## corundum-type Ga<sub>2</sub>O<sub>3</sub>, cobalt-on-gallium substitution (Co<sub>Ga</sub>)
DFT-r2SCAN results
local magnetic moment on the Co atom in charge state -1, within its PAW sphere: 2.67 μ_B

## w-AlN, titanium-on-aluminum substitution (Ti<sub>Al</sub>), charge 0, spin 1/2, about Cs symmetry, nucleus: Ti with 4 N at 1.96 to 2.06 Å, part of the defect and with the most spin
DD-PBE0 on HSE06 geometries results
net unpaired spin inside the atomic Voronoi polyhedron: 0.869 electrons

## cubic C1 Ta1 (space group No. 225), vacancy-assisted yttrium migration, substitutional on the Ta site, paired with V_Ta
optB86b-vdW on r2SCAN geometries results
remark: the same calculation in r2SCAN missed its lab check
E<sub>a</sub> for diffusion at constant c<sub>v</sub>: 5.50 eV

## clean Ge(100)-p(2×2) with buckled dimers, N atom (in C6H18N3Ti; bonded to 2 C and Ti; one of 2 alike) of the adsorbed product of the step Ti(NMe2)4 → Ti(NMe2)3* + NMe2*, adsorbed at a surface density of 0.78 × 10¹⁴ per cm²
HSE06 ΔSCF on r2SCAN+rVV10 geometries results
remark: not checked against measurements; the product may have lower forms
N 1s core-electron binding energy shift ΔCEBE relative to N with 2 C and Ti as bonded neighbours in Ti(NMe2)4 vapour: 0.24 eV

## Hf1 O2, struck O lattice atom, baddeleyite-type P2_1/c (a < b < c, β = 99°), 4-fold coordinated by Hf, 192 atoms, T = 0 K, PKA direction ~3° from a bond line, directed away from the bonded atom, 43° from the direction toward a bonded neighbour, 129° from c, passing 0.9 Å from the O atom 3.7 Å ahead, one run at E<sub>PKA</sub> = 35.7 eV
r2SCAN molecular dynamics results
kinetic energy of the primary knock-on atom at 27.46 fs: 16.57 eV
kinetic energy of the primary knock-on atom at 42.23 fs: 5.62 eV
kinetic energy of the primary knock-on atom at 62.63 fs: 3.58 eV
kinetic energy of the primary knock-on atom at 93.58 fs: 0.40 eV
kinetic energy of the primary knock-on atom at 140.97 fs: 0.28 eV
kinetic energy of the primary knock-on atom at 208.14 fs: 0.41 eV

## AlN:As (wurtzite, 4.17% of anion sites substituted), Al<sub>48</sub>N<sub>46</sub>As<sub>2</sub> cell at zero stress, uniform ferroelectric switching through the h-BN-like structure
DFT-r2SCAN results
remark: not checked against measurements
switching barrier E<sub>b</sub>: 307.4 meV per formula unit
total energy change on polarization reversal with the dopant configuration frozen: 0.0 meV per formula unit
P<sub>sp</sub> (half the switching charge along c): 129.6 μC/cm2

## zinc-blende AlAs (space group F-43m), Be on Al's site next to Be on Al's site, in its lowest form at each charge
DFT-HSE06 results
remark: not checked against measurements
algebraically smallest eigenvalue of P<sub>ij</sub>, the elastic dipole tensor, in the 0 charge state (positive if the crystal expands): -14.0 eV
middle principal value of the elastic dipole tensor P<sub>ij</sub> at q = 0 (positive = expands the crystal): -4.6 eV
largest principal value of the elastic dipole tensor in charge state 0 (positive for lattice expansion): 0.1 eV

## La interstitial in a-SrTiO<sub>3</sub>, charge state +3, averaged over cells
HSE06 on r2SCAN geometries results
remark: not checked against measurements; a learned potential made the glass; a lower path may be missing
E<sub>m</sub> (10 Å, from lowest-energy site): 4.47 eV

## elementary step SiH<sub>3</sub>Cl(ads) → SiH<sub>3</sub>(ads) + Cl(ads) on PF<sub>3</sub>-precovered (2.9 nm⁻²) δ-Ni<sub>2</sub>Si(100) with Ni termination, indexed in the b < a < c setting, periodic surface cell of 1.05 square nanometres
r2SCAN+rVV10//rev-vdW-DF2 results
remark: the same calculation in rev-vdW-DF2 missed its lab check on clean surfaces' barriers; an adsorbed state may be short-lived; it may split as it lands; the barrier may be too high, as the path starts above the reactants' lowest state; the layer rearranges into a higher form than its reference, and a lower one may exist
activation energy (E<sub>a</sub>) relative to the adsorbed reactant state: 0.67 eV

## H<sub>2</sub>O<sub>2</sub>-induced oxidation in water of the In–As linkage in an In(OH)<sub>2</sub>(H<sub>2</sub>O)–AsH<sub>2</sub> cluster representing InAs, 6 addl. explicit H2O, 1 M etchant, alt. path (not lowest found), stepwise oxidation
r2SCAN-D4/SMD//B3LYP-D4 results
remark: this method missed its lab check; the metal has fewer neighbors than in many solids, so may react far more easily than its film; the metal may hold too few waters; ωB97M-V's barriers on metals are below measured ones
Gibbs free energy barrier at 25 °C (largest rise from the reactants or any preceding minimum): 73.8 kJ/mol

## the gas-phase silylation NbI5 + SiHCl3 → Nb(SiCl3)I4 + HI
ωB97X-D3(BJ) results
new Nb–Si bond length in the first product: 2.58 Å
Mayer bond order of the new Nb-Si bond in the first product: 0.92
q<sub>Hirshfeld</sub>(Nb) in product 1: 0.40 e
length of the new hydrogen–iodine bond in the second reaction product: 1.61 Å
H–I Mayer bond order in the second product (new bond): 0.99

## diffusion of the pair of substitutional Zn and a vacancy on Si sites along the (211) twin boundary in C11b MoSi2
DFT-PBEsol results
remark: not checked against measurements; may be too low, as the bulk's cell is small
E<sub>segr</sub> vs the same defect in bulk MoSi<sub>2</sub> (<0 = bound): -2.22 eV

## NH-terminated TiN(111) with NH at every N site of the next layer, reaction N-H* + Sn(NMe2)4 → N-Sn(NMe2)3* + HNMe2 (first ligand exchange), 0.93 nm² simulation cell
r2SCAN+rVV10 results
remark: not checked against measurements
ΔE<sub>rxn</sub> from the separated reactants to the separated products: -1.06 eV
energy of reaction from isolated reactants to adsorbed products, before any product desorbs: -1.51 eV
E<sub>des</sub> (product): 0.45 eV

## the gas-phase abstraction Mo((CH3)3CN)2Cl2 + CH3 → Mo(CH3C(CH2)(CH3)N)((CH3)3CN)Cl2 + CH4
transition-state theory with Eckart tunneling on PBE0-D3(BJ)//ωB97X-D3(BJ) results
remark: not checked against measurements
log10 rate constant (cm3 molecule-1 s-1, 100 °C, high-P limit): -17.5
log10 rate constant (cm3 molecule-1 s-1, 200 °C, high-P limit): -16.7
log10 rate constant (cm3 molecule-1 s-1, 300 °C, high-P limit): -16.1
log10 rate constant (cm3 molecule-1 s-1, 400 °C, high-P limit): -15.7

## a Si dangling bond (backed by two N and one O) near the interface of SiO2 on Si3N4, 0.7 Å into the amorphous Si3N4 from interface 2, total charge +1, reaction: Si-H → bare Si + H on a nearby anion
DFT-HSE06 results
remark: one path at one site in one model; not checked against measurements
energy of the transition state relative to the neutral passivated site alone and a hole at the valence edge of amorphous Si3N4: 1.70 eV
energy of the final state relative to the neutral passivated site alone and a hole at the valence edge of amorphous Si3N4: -0.73 eV

## gaseous Ge(NH2), name: amidogermanium
G0W0@ωB97X-D3(BJ)//ωB97X-D3(BJ) results
remark: not checked against measurements
BE of occupied level 1 (levels counted from the highest, degeneracies grouped): 6.9 eV
BE of occupied level 2 (levels counted from the highest, degeneracies grouped): 10.4 eV
BE of occupied level 3 (levels counted from the highest, degeneracies grouped): 10.7 eV
BE of occupied level 4 (levels counted from the highest, degeneracies grouped): 11.4 eV
BE of occupied level 5 (levels counted from the highest, degeneracies grouped): 16.5 eV
BE of occupied level 6 (levels counted from the highest, degeneracies grouped): 16.8 eV

## aqueous [Hg(NH2OH)(OH)(H2O)2]⁺, distorted seesaw, singlet, ligand bound by 1 amine N, protonated at O on N; ligand, in any protonation state: hydroxylamine
B3LYP-D4/C-PCM with no outer waters results
maximum harmonic vibrational wavenumber: 3842 cm⁻¹

## uncovered GaAs (110) crystal face, etch step *Ga + *AsH2 + HF(g) → *Ga-F + AsH3(g) (HF turning AsH2 into AsH3; once the site has reacted with 2 HF), lateral cell size: 1.35 nm²
rev-vdW-DF2//r2SCAN+rVV10 results
remark: not checked against measurements
forward barrier from the adsorbed state: 0.09 eV
transition-state energy relative to the separated reactants: -0.20 eV
E<sub>a</sub>,rev (from adsorbed products): 0.39 eV

## amorphous oxide with a metal composition of In:Ga:Zn = 4:1:1, O atom (bonded to 2 In and 1 Ga; 3.13 Å from the defect) at an O vacancy (charge 0; the missing O was bonded to 2 In, 1 Ga and 1 Zn; nearest metals Zn at 1.7 Å, Ga at 1.7 Å, In at 2.4 Å, In at 2.4 Å and Ga at 3.3 Å)
LAK on r2SCAN geometries results
remark: such values missed their lab check; a learned potential made the glass
C_Q(¹⁷O): 5.16 MHz

## initially bare rutile GeO2(110), after replacing 3.7 O per nm² by 2 F each, reaction O(surface) + F2(g) → 2 F(surface) + 1/2 O2(g), 1.07 nm² cell
r2SCAN+rVV10 results
remark: not checked against measurements; sensitive to the slab's thickness
integral reaction energy at this coverage, averaged from zero coverage: -4.60 eV

## amorphous oxide with a metal composition of In:Ga:Zn = 1:1:2, hydroxyl's H at interstitial H (charge +1)
LAK on r2SCAN geometries results
remark: such values missed their lab check, which had only other elements; a learned potential made the glass; some sites include a lasting rearrangement of the glass
magnitude of the ²H NQCC C_Q, 34-site average: 0.236 MHz
lowest absolute value of C_Q(²H) across 34 sites: 0.143 MHz
largest absolute ²H quadrupole coupling constant C_Q among 34 sites: 0.308 MHz
1σ spread in the magnitude of C_Q(²H) across 34 sites: 0.049 MHz
²H C_Q magnitude (mean of the 7 sites on O bonded to 2 In and 1 Zn): 0.247 MHz

## protolytic elimination of HF from WO(OH)3F + H2O to form WO(OH)4 in the gas phase
PW6B95-D3(BJ)//ωB97X-D3(BJ) results
remark: the same calculation in ωB97M-V missed its lab check on transition metals' reaction enthalpies
Δ<sub>r</sub>H(298 K): 47.0 kJ/mol

## cubic B1 N1 (space group No. 216), carbon–carbon defect pair (C<sub>B</sub>–C<sub>B</sub>), lowest formation energy configuration for each q
DD-r2SCAN results
remark: not checked against measurements
V<sub>rel</sub> (q = 0): 2.5 Å3
lowest (most negative or least positive) strain derivative of the formation energy among defect orientations, (001) biaxial tension, q = 0: -141 meV/%
biaxial strain coefficient of the defect formation energy ((001) plane, tensile positive), highest value over all orientations, charge state 0: -15 meV/%
strain derivative of the defect formation energy for uniaxial stress along [110] (tensile strain positive), charge state 0, minimum over defect orientations: -100 meV/%
dE_f/dε for uniaxial stress ∥ [110] (ε > 0 in tension, q = 0, max. over orientations): 85 meV/%

## 2H-MoS2 (space group P63/mmc), Cl on S's site next to Se on S's site, 2H polytype, at the measured lattice, charge +1, atom: Se with 3 Mo at 2.52 Å and 6 S at 3.18 Å, part of the defect
DFT-r2SCAN results
net Bader charge on Se in the ground state: -0.40 e

## α-cristobalite SiO<sub>2</sub>(101) slab bearing 4.9 single silanols (≡Si-OH) per square nanometer of surface, band of the O-H stretch of OH bonded to Si (2 modes per cell) at the reacting site after the step Ga-O-H* + HfCl4 → Ga-O-HfCl3* + HCl (earlier: GaMe3 binds at O-H and loses Me as CH4, then H2O replaces the grafted group's Me with OH, releasing CH4 (twice)), slab model with a cell area of 1.6 nm²
DFT-PBEsol results
remark: not checked against measurements; another conformer than in r2SCAN+rVV10; the product may have lower forms; rough, from few k-points
in-plane infrared intensity I<sub>x</sub> + I<sub>y</sub> per cell: 630 km/mol

## rutile SnO2 (space group P42/mnm), Ga on Sn's site next to N on O's site, charge -1, spin 1/2, about C2v symmetry, nucleus: Ga with 5 O at 1.98 to 2.04 Å and 1 N at 2.03 Å, part of the defect, 2.03 Å from the atom with the most spin
DFT-HSE06 results
remark: the isotropic part lacks core polarization
⁶⁹Ga principal hyperfine coupling constant (smallest in magnitude): -95.0 MHz
⁶⁹Ga principal hyperfine coupling constant (second largest in magnitude): -97.1 MHz
principal value of A(⁶⁹Ga) with the greatest magnitude: -99.9 MHz

## gaseous RhHBrCl3
ωB97X-D3(BJ) results
remark: a species has a lower, rearranged form
permanent electric dipole moment (μ): 1.89 D

## B4 ZnO, hydrogen–silver defect pair (H<sub>i</sub>–Ag<sub>Zn</sub>), charge +1, spin 1/2, about Cs symmetry, nucleus: Zn with 4 O at 1.96 to 2.01 Å, 3.76 Å from the atom with the most spin
PBEsol on HSE06 geometries results
remark: sensitive to the k-mesh; the isotropic part lacks core polarization
isotropic part of the zinc-67 hyperfine coupling: -2.23 MHz
b(⁶⁷Zn) (hyperfine convention A∥ = a + 2b): 1.50 MHz

## amorphous oxide with a metal composition of In:Ga:Zn = 3:1:1, Ga atom (bonded to 5 O; 2.66 Å from the defect) at interstitial H (charge -1; as a hydroxyl; nearest metals Ga at 2.6 Å, Ga at 2.7 Å, In at 2.7 Å, In at 2.8 Å and In at 3.2 Å)
DFT-r2SCAN results
remark: not checked against measurements; a learned potential made the glass; metals trap two of the electrons, and in HSE06 such forms are almost never as stable as charge +1; without the cell's charged background, about 0.2 eV higher per unit of positive charge; with the core hole its sign may differ
initial-state chemical shift of the Ga 1s binding energy from its mean in the defect-free film: 0.02 eV
ΔE<sub>B</sub>(Ga 1s, initial state) with respect to the same site in the defect-free cell: 0.12 eV

## 3C-SiC (F-43m) with Zn on 6.25% of the C sites (3.0×10²¹ cm⁻³), periodic array of neutral dopants, at the undoped r2SCAN lattice, no spin-orbit coupling
TASK on r2SCAN geometries results
remark: not checked against measurements
net magnetic moment per dopant: 2 μ_B
spin magnetic moment at the Zn site: 0.41 μ_B
spin magnetic moment on the atoms coordinating Zn: 0.42 μ_B

## (0001)-oriented wurtzite Al<sub>0.86</sub>B<sub>0.14</sub>N between shorted (111)-oriented tantalum electrodes, 8 cation planes, ordered, zigzag minority-cation chains, bcc Ta matched to film, single domain
PBEsol with a finer k-mesh on r2SCAN+rVV10 geometries results
remark: the same calculation in HSE06 missed its lab check; an electrode reconstructed; an interface reacted
electron barrier height for polarization directed away from the interface: 1.92 eV
Schottky barrier for electrons Φ<sub>Bn</sub> (P toward the contact): 1.58 eV
Φ<sub>p</sub> (P pointing away from the interface): 2.48 eV
hole SBH at the interface on the head side of the polarization vector: 2.82 eV

## cubic Ga1 Sb1 (space group No. 216), O interstitial at the Sb-core 90° Shockley partial dislocation, Burgers vector 1/6⟨112⟩, line along ⟨110⟩, glide plane (111), core structure: glide set, with the double-period reconstruction, one defect per 17.3 Å of line
HSE06 on r2SCAN geometries results
remark: the same calculation in r2SCAN missed its lab check in Si; an electronic state is unsure
defect–dislocation binding energy for q = 0, positive for attraction: 0.72 eV